{"compound": "Sn₂PtTe₆", "space_group": "P3̄m1", "system": "biaxially strained by -3.6% in the (101̄0) plane, cell otherwise fixed", "method": "DFT-LDA", "density of states within about 0.2 eV of the Fermi level [states/eV per atom]": 0.480}
{"compound": "CaMoMnP₂", "space_group": "I4̄m2", "method": "MS-PBEl", "net moment [μB per atom]": 0.5}
{"compound": "Hg₃Zn₃Se₄Te₂", "space_group": "P3m1", "system": "biaxially strained by +3% in the (0001) plane, cell otherwise fixed", "method": "r2SCAN meta-GGA", "mean distance to the nearest neighbour [Å]": 2.612, "shortest distance from Te to its first shell of neighbours [Å]": 2.680, "longest distance from Te to its first shell of neighbours [Å]": 2.824}
{"compound": "AuIn", "space_group": "Pnma", "system": "+1.2% uniaxial strain parallel to [100]", "method": "HSE06 hybrid DFT", "calculated band gap [eV]": 0.0, "experiment": "unstrained AuIn (phase not stated): band gap = 0 eV (a metal, no gap)"}
{"compound": "TaTiSi₂", "space_group": "R3̄m", "method": "r2SCAN meta-GGA", "volume [Å³ per atom]": 17}
{"compound": "CaMgGe₂P₄", "space_group": "I4̄", "method": "DFT-LDA", "mean electron mass [electron masses]": 0.18}
{"compound": "Ta₄SnC₂Se", "space_group": "P6̄m2", "method": "DFT-LDA", "density of states within about 0.2 eV of the Fermi level [states/eV per atom]": 0.380}
{"compound": "Cu₈FeCo", "space_group": "Cmmm", "method": "DFT (PBEsol)", "density of states within about 0.2 eV of the Fermi level [states/eV per atom]": 0.501, "spin polarisation near the Fermi level [%]": -38.13, "largest spin moment on one atom [μB]": 2.684}
{"compound": "Cr2InTaO6", "space_group": "R3", "method": "r2SCAN meta-GGA", "volume [Å³ per atom]": 11}
{"compound": "TiPt₇", "space_group": "I4/mmm", "method": "PET-OMat-S (machine-learned potential)", "elastic constant C44 [GPa]": 92.87, "Poisson's ratio (Hill average)": 0.363, "longitudinal speed of sound in a polycrystal [km/s]": 4.149, "transverse speed of sound in a polycrystal [km/s]": 1.926, "elastic Debye temperature [K]": 259.1}
{"compound": "InGaSe2", "space_group": "P42/m", "method": "TASK", "reflectance at 589 nm [%]": 14.76, "refractive index at 589 nm": 2.248, "extinction coefficient at 589 nm": 0.000, "refractive index at 193 nm": 1.674, "extinction coefficient at 193 nm": 1.492}
{"compound": "NbW₃Mo", "space_group": "Fmm2", "system": "at 8 gigapascals", "method": "r2SCAN meta-GGA", "longest distance from Mo to its first shell of neighbours [Å]": 2.735, "change in volume [%]": -2.671}